Computed values

TaPt2SSe5 (Cm), sheet, 1 layer by SG4 (remark: doubtful) -> work function Φ 4.24 eV
LaTi₂Ga₄, (100) film, ~14 Å thick, indexed on the ordered crystal's axes, outermost Ga replaced by Zn by HSE06 -> work function Φ 4.36 eV
Mg2Ir3Zn3 (Amm2), (010) surface, 5.9 Å film by HSE06 -> work function Φ 4.67 eV
tetragonal VMo₂B₂(101) slab (P4/mbm), t_film = 9.6 Å by PBEsol -> work function Φ 4.02 eV